DFT results

Task: estimate the r²SCAN+rVV10//rev-vdW-DF2 result for Ru(cyclo[CCHCHCHCH]) adsorbed on Ru(0001) precovered with 3.9 N per nm² (1.02 nm² cell) (remark: the same calculation in rev-vdW-DF2 missed its lab check on clean surfaces; the layer rearranges into a higher form than its reference, and a lower one may exist; the search may have missed a lower arrangement of the layer; it binds differently on the clean surface).
Answer: change in adsorption energy from the clean surface (positive if weaker) 0.85 eV

Q: What does r²SCAN+rVV10//rev-vdW-DF2 give for Mo(C6H6) adsorbed on the Mo(110) surface precovered with 8.0 × 10^14 O atoms/cm² (1.12 nm² cell) (remark: the same calculation in rev-vdW-DF2 missed its lab check on clean surfaces; it binds differently on the clean surface)?
A: The change in adsorption energy from the clean surface (positive if weaker) is 0.90 eV.

Q: What does rev-vdW-DF2 give for Rh(acac)(cod) adsorbed on Rh(111) precovered with 10.2 Si per nm² (1.57 nm² cell, acac: acetylacetonate, cod: 1,5-cyclooctadiene) (remark: this method missed its lab check on clean surfaces; a bond is so stretched that an adsorbate may be little more than its pieces; an adsorbed state may be short-lived; it binds differently on the clean surface)?
A: The change in adsorption energy from the clean surface (positive if weaker) is -0.99 eV.

Q: What does optB88-vdW//rev-vdW-DF2 give for NH2 on Ir(111) in the presence of preadsorbed EtCp (1.9 ligands/nm²) (1.61 nm² cell) (remark: the same calculation in rev-vdW-DF2 missed its lab check on clean surfaces; the clean surface's cell may differ in width)?
A: The change in adsorption energy from the clean surface (positive if weaker) is 0.28 eV.